the gas-phase dissociative electron attachment e⁻ + ZrMeF2 → ZrMeF⁻ + F
functional: PBE0-D3(BJ)//ωB97X-D3(BJ)
remark: not checked against measurements
thermochemical threshold at 0 K: 6.06 eV

CCCHCC on the mixed aluminum/cobalt-terminated CoAl (110) surface
functional: optB88-vdW//rev-vdW-DF2
remark: the same calculation in rev-vdW-DF2 missed its lab check
formation energy referenced to gas-phase CH₄ and H₂: 7.05 eV